Computed values

Compound	System	Method	Remark	Result
gaseous GaCl2(dmp)	name: dichloro(3-dimethylaminopropyl)gallium	B2GP-PLYP-D3(BJ)//ωB97X-D3(BJ)	not checked against measurements	IP_vert 9.48 eV; adiabatic ionization energy (AIE) 8.48 eV; EA_ad (rearranged anion structure) 0.00 eV; E(neutral) − E(anion) at the rearranged anion geometry 2.28 eV
gaseous MoO2F	name: fluorodioxomolybdenum	B2GP-PLYP-D3(BJ)//ωB97X-D3(BJ)	not checked against measurements	IP_vert 9.48 eV; adiabatic ionization energy (AIE) 9.30 eV; vertical first electron affinity 1.89 eV; adiabatic electron affinity EA_ad 2.15 eV; vertical detachment energy of the anion 2.34 eV
gaseous TiHCl	name: chlorohydridotitanium	B2GP-PLYP-D3(BJ)//ωB97X-D3(BJ)	not checked against measurements	IP_vert 8.11 eV; adiabatic ionization energy (AIE) 7.82 eV; vertical first electron affinity 0.66 eV
gaseous GaMe(PH3)	name: methyl(phosphine)gallium	PBE0-D3(BJ)//ωB97X-D3(BJ)	not checked against measurements	IP_vert 7.25 eV; adiabatic ionization energy (AIE) 6.80 eV